Simulation summary

HSE06 predicts that an iron-on-indium substitution in zinc-blende InP (charge -1, spin 2, about D2d symmetry, nucleus: P with 4 In at 2.56 to 2.57 Å, 6.42 Å from the atom with the most spin, mean of 8 alike) (remark: the isotropic part lacks core polarization) has a principal ³¹P hyperfine value (smallest in size) of 3.19 MHz, a principal ³¹P hyperfine value (middle in size) of 3.25 MHz and a principal ³¹P hyperfine value (largest in size) of 4.70 MHz. HSE06 gives Mg on Ga's site next to Zn on Ga's site in zinc-blende GaP [F-43m] (charge -1, spin 1/2, about Cs symmetry, nucleus: P with 2 Ga at 2.32 Å, 1 Zn at 2.36 Å and 1 Mg at 2.52 Å, with the most spin) (remark: probably depends on the cell's size; the isotropic part lacks core polarization) a principal ³¹P hyperfine value (smallest in size) of -54.6 MHz, a principal ³¹P hyperfine value (middle in size) of -56.9 MHz and a principal ³¹P hyperfine value (largest in size) of 295 MHz.